Calculated properties

amorphous InGaZnO4, O atom (bonded to 1 In and 2 Ga; 2.88 Å from the defect) at an O vacancy (charge +2; the missing O was bonded to 3 In and 1 Ga; nearest metals Ga at 2.2 Å, In at 2.2 Å, In at 2.3 Å, In at 2.6 Å and Ga at 3.4 Å); HSE06 on r2SCAN geometries (remark: such values missed their lab check; a learned potential made the glass); ¹⁷O quadrupole coupling C_Q (eQV_zz/h): 6.51 MHz
AlCl3/Si(100)-(2×1)-H (one H bonded to each dimer atom), undissociated, 0.85 molecules/nm²; RPA@PBEsol//r2SCAN+rVV10 (remark: not checked against measurements; counts from the monomer, though the vapour can be largely dimers); binding energy to the surface (negative if bound): -0.61 eV
amorphous SiO2 surface with an OH density of 4.1 nm⁻², reaction O-H* + (O)2MoCl3* → (O)3MoCl2* + HCl (later ligand exchange; following O-H* + MoCl5 → O-MoCl4* + HCl and then O-H* + O-MoCl4* → (O)2MoCl3* + HCl; the grafted Mo is bonded to two O of the surface), 1.45 nm² supercell; HSE06-D3(BJ)//r2SCAN+rVV10 with a CCSD(T) cluster correction (remark: r2SCAN+rVV10 missed its lab check on barriers; one patch of a glass that a learned potential made); E_act: 0.97 eV; Ea,rev (from adsorbed products): 0.10 eV; maximum uphill energy along the full pathway through desorption, from any state to any later one: 0.97 eV
adsorbate-free Ru(0001), C atom (bonded to 3 H and C) of intact adsorbed acetic acid, adsorption density 0.99 nm⁻²; r2SCAN ΔSCF on r2SCAN+rVV10 geometries (remark: the hole is probably overscreened in this small cell; a charge-transfer final state, so the main line may lie higher); BE(C 1s) relative to the Fermi edge with single-line experimental calibration: 285.92 eV
surface reaction AlH(N(CH3)2)(ads) → Al(N(CH3)2)(ads) + H(ads) on Mo(110); harmonic transition-state theory on rev-vdW-DF2 (remark: this method missed its lab check on barriers); log10 kb (s⁻¹ per site, unit coverages) at 300 °C: 10.7
tantalum(IV) carbide (TaC) in Fm-3m, cubic, F trapped at a vacancy of Ta, F with 5 Ta and 7 C neighbors, host C shifted to off-lattice positions; r2SCAN meta-GGA (remark: not checked against measurements); binding energy of interstitial fluorine to the vacancy excluding ZPE (positive for attraction): 2.82 eV; E_bind(F_i–vacancy) incl. ZPE (attraction positive): 2.84 eV
NbSi2 in P6222, free-standing 0.88 nm thick (0001) film, 4 atomic layers, 300 K, current along [10-10]; PBEsol + non-self-consistent spin-orbit coupling on rescaled r2SCAN geometries (remark: not checked against measurements); ballistic conductance divided by width (Gb/W): 6.79 G₀/nm; ballistic electrical conductance divided by cross-section area: 0.602 ×10¹⁵ S/m²; area-normalized ballistic conductance relative to bulk: 1.72; fraction of bulk conductivity at the same constant scattering time: 1.49
gaseous SiCl(OH)2, name: chlorodihydroxosilicon; ωB97M-V without VV10//ωB97X-D3(BJ); μ: 1.13 D
the reaction Al(N(CH3)2)(acac)* → Al(N(CH3)2)* + acac* on Al-terminated RuAl(100), acac: acetylacetonate; RPBE//rev-vdW-DF2; reaction barrier measured from the adsorbed reactant: 1.64 eV
freestanding (-101)-oriented monoclinic HfO2 (P21/c) thin film with a thickness of 8 cation layers, 1 HCl(ads) per side per cell, cell area 35 Å²; r2SCAN+rVV10 (remark: the same calculation in HSE06 missed its lab check; sensitive to the arrangement of H; the k-mesh can miss a band edge); depth of the bulk valence band maximum below the average of the two surface vacuum levels: 8.14 eV
amorphous mixed oxide of indium, gallium and zinc in the atomic proportions 1:2:1, O atom (neighbours Ga at 1.80 Å (which has 4 O), Ga at 1.87 Å (4 O), Ga at 1.91 Å (5 O)), pristine, quenched model 1; r2SCAN meta-GGA (remark: not checked against measurements; a learned potential made the glass); initial-state O 1s core-level shift (CLS) from the mean O binding energy in the defect-free film: 0.66 eV
Zn(C2H5)2(a) → Zn(C2H5)(a) + C2H5(a) on the rhodium (111) surface; harmonic transition-state theory on RPBE//rev-vdW-DF2 (remark: it probably has a faster way to split; no saddle, as the path falls straight to the products; a reactant or product has no intact minimum); log10 kb (s⁻¹ per site, unit coverages) at 300 °C: 2.5
clean Ge(001) 2×1, reaction Si2H6(g) → Si2H5* + H* (dissociative adsorption) at the two atoms of one dimer (bare Ge and bare Ge), 2.56 nm² supercell; rev-vdW-DF2//r2SCAN+rVV10 (remark: not checked against measurements); binding energy before reaction (negative if bound): -0.43 eV; E_rxn (product vs. separated reactants): -1.41 eV
Ga7Pt3 in Im-3m, cubic, after r2SCAN structural relaxation; r2SCAN meta-GGA; Fermi velocity averaged over the Fermi surface: 8.91 ×10⁵ m/s
amorphous In-Ga-Zn oxide (In:Ga:Zn = 10:1:1), O atom (of a hydroxyl; neighbours Zn at 2.13 Å (which has 5 O), In at 2.20 Å (6 O), In at 2.28 Å (5 O); H at 1.003 Å; 1.0 Å from the defect) at interstitial H (charge +1; as a hydroxyl; nearest metals Zn at 2.4 Å, In at 2.6 Å, Ga at 2.6 Å, In at 2.7 Å and In at 2.8 Å); r2SCAN meta-GGA (remark: not checked against measurements; a learned potential made the glass; without the cell's charged background, about 0.2 eV higher per unit of positive charge; with the core hole its sign may differ); initial-state O 1s core-level shift (CLS) from the mean O binding energy in the defect-free film: 0.97 eV; initial-state oxygen 1s core-electron binding energy minus that of the same atom without the defect: 1.11 eV
K (single atom) / free-standing 1L h-BN with divacancy; r2SCAN+rVV10 (remark: not checked against measurements); permeation barrier across the sheet, referenced to the landing site: 4.84 eV